Simulation summary

Task: estimate the DFT (PBEsol) result for the band of the skeletal bend at CH bonded to two C and Hf (the lower in wavenumber of 2 such; 2 modes per cell) at the reacting site after the step O-H* + Hf(MeCp)2Me(OMe) → O-Hf(MeCp)2(OMe)* + CH4 on α-cristobalite SiO2(101) with 4.9 single silanols per nm² (1.6 nm² cell) (remark: not checked against measurements; the product may have lower forms).
Answer: absolute IR intensity A per cell (E-field perpendicular to the surface) 0.0 km/mol

Task: estimate the DFT (PBEsol) result for the band of the Si-H stretch of SiH bonded to three Si (one mode per cell) at the reacting site after the step SiH3Cl(g) → SiH2Cl* + H* (at the two atoms of one dimer (bare Si and bare Si)) on clean, 2×1-reconstructed (001) face of silicon (2.4 nm² cell) (remark: not checked against measurements; the product may have lower forms).
Answer: absolute IR intensity A per cell (E-field perpendicular to the surface) 7.3 km/mol

Task: estimate the DFT (PBEsol) result for the band of the N-H stretch of hydrogen-bonded NH bonded to two Si (the lower in wavenumber of 2 such; one mode per cell) at the reacting site after the step N-H* + SiH2I2 → N-SiH2I* + HI on β-Si3N4(0001) with 6.0 NH2 and 6.0 NH per nm² (1.5 nm² cell) (remark: not checked against measurements; the product may have lower forms; rough, from few k-points).
Answer: infrared band strength per cell, summed over the two in-plane axes 1900 km/mol